Simulation summary

| Formula | System | Theory | Remark | Isotropic ²⁹Si hyperfine coupling a [MHz] | Axial ²⁹Si hyperfine coupling b (A∥ = a + 2b) [MHz] |
|---|---|---|---|---|---|
| c-elemental silicon | boron interstitial (B_i), charge 0, spin 1/2, about Cs symmetry, nucleus: Si with 4 Si at 2.32 to 2.35 Å, 6.67 Å from the atom with the most spin | DD-PBE0 on HSE06 geometries | this charge is never the stable one; the isotropic part lacks core polarization | -16.1 | -1.75 |
| β-trisilicon tetranitride | aluminum-carbon pair (AlSi–CN), charge +1, spin 1/2, on the N site with 3 Si at a mean 1.73 Å, about C1 symmetry, nucleus: Si with 3 N at 1.71 to 1.73 Å and 1 C at 1.93 Å, 1.93 Å from the atom with the most spin, the lower in isotropic coupling's size of 2 such | HSE06 hybrid DFT | the isotropic part lacks core polarization | 7.36 | -2.40 |